- a-InGaZnO$_{4}$ obtained at a quenching rate of 270 K ps⁻¹, O atom (bonded to 1 Ga and 2 Zn; to 1 Ga and 3 Zn without the defect; 3.12 Å from the defect) at an O vacancy holding one H (charge -1; as H on metal; the missing O was bonded to 2 In and 1 Ga; nearest metals Zn at 1.5 Å, In at 1.9 Å, Zn at 2.1 Å, Zn at 2.6 Å and Ga at 3.0 Å): r²SCAN (remark: such values missed their lab check; a learned potential made the glass; metals trap two of the electrons, and in HSE06 such forms are almost never as stable as charge +1; includes a lasting rearrangement of the glass; the sign means little, as η is near 1) ¹⁷O quadrupole coupling constant (C_Q) -3.66 MHz, quadrupolar asymmetry parameter η$_{Q}$ 1